ZrNbRu2 in Fm-3m by r2SCAN meta-GGA => formation energy -0.46 eV per atom
ordered PdGe<sub>0.5</sub>Si<sub>0.5</sub> in Fm-3m, cubic by MACE-MPA-0 (machine-learned potential) (remark: without LO-TO splitting) => highest zone-center phonon frequency 169 cm⁻¹
Fe<sub>3</sub>Al<sub>2</sub>Sn in P-3m1, trigonal by HSE06 hybrid DFT => lowest optical phonon at the zone centre (negative if imaginary) 19.36 cm⁻¹
ZnBi<sub>2</sub>TiO<sub>6</sub> in R3, rhombohedral by DFT (PBEsol) => elastic constant C33 127.2 GPa, elastic constant C44 28.84 GPa, Poisson's ratio (Hill average) 0.372, longitudinal speed of sound in a polycrystal 4.122 km/s, transverse speed of sound in a polycrystal 1.862 km/s, elastic Debye temperature 268.9 K